eta2-AlCu [C2/m], (100) surface, 8.9 Å film / SevenNet-0 (machine-learned potential) / surface energy σ: 1.07 J m⁻²
ordered MgSn0.5Si0.5N2 [I-4, no. 82] / PET-OMAD-S (machine-learned potential) / Voigt–Reuss–Hill shear modulus: 70.75 GPa / Hill-averaged Young's modulus: 183.0 GPa / elastic stiffness coefficient c11: 220.8 GPa / elastic stiffness coefficient c12: 102.0 GPa / elastic stiffness coefficient c13: 127.0 GPa / elastic stiffness coefficient c33: 175.3 GPa
Fe2Co3Ni3 [P4mm] / SevenNet-0 (machine-learned potential) / Voigt–Reuss–Hill shear modulus: 44.06 GPa / Hill-averaged Young's modulus: 120.6 GPa / elastic stiffness coefficient c11: 185.3 GPa / elastic stiffness coefficient c12: 142.2 GPa / elastic stiffness coefficient c13: 137.3 GPa / elastic stiffness coefficient c33: 174.7 GPa
SnGeO4 [Pmn21] / PBE+D3(BJ) / calculated largest Eg near the Fermi energy: 1.047 eV / calculated HOMO-LUMO energy gap ΔEHL: 1.047 eV